Simulation summary

W3Mo3Co4Be2C2 (F-43m, cubic) by GGA-PBEsol => highest magnetic moment on any atom 0.59 Bohr magnetons, μ_0M_s 0.20 T, absolute value of the spin polarization at EF 19 %, energy advantage of parallel spin alignment over the best alternative arrangement 15 meV per magnetic atom